First-principles data

* β-PtO2 [Pnnm], -1.5% uniaxial strain along [001]: HSE06 (remark: without LO-TO splitting) highest optical phonon frequency at Γ 779 cm⁻¹; vs measured: unstrained PtO2 (α, P-3m1): highest zone-centre phonon = 560 cm⁻¹ (Eg, highest of Raman-active modes only, Raman scattering)
* TaZrVN₃ (tantalum zirconium vanadium nitride) [P3], lattice parameters set to TaNbVN₃ values: HSE06 calculated energy band gap 0.0 eV
* MgZn3S2Se2 [R3m], +1% uniaxial strain along [0001]: G0W0+BSE refractive index at 589 nm including excitonic effects 2.490
* ditantalum carbide [R3̄m]: GGA-PBEsol (remark: doubtful: the cell is unstable against strain in DFT) elastic modulus C11 360.8 GPa, elastic modulus C12 186.6 GPa, elastic modulus C13 200.8 GPa, elastic modulus C33 381.4 GPa, elastic modulus C44 -72.65 GPa